| Crystal | System | Functional | Remark | log₁₀(k/s⁻¹) at 200 °C | log₁₀(k/s⁻¹) at 300 °C | log₁₀(k/s⁻¹) at 400 °C |
|---|---|---|---|---|---|---|
| inward hopping of O at the Ru (10-10) facet | 14.4 oxygen adatoms per square nanometer (10 per cell), all left on the surface but the most weakly bound, which moves from its best buried site no deeper than 2.15 Å to its best site 2.15 to 4.3 Å deep | rev-vdW-DF2 + harmonic transition-state theory | not checked against measurements | -10.6 | -6.5 | -3.6 |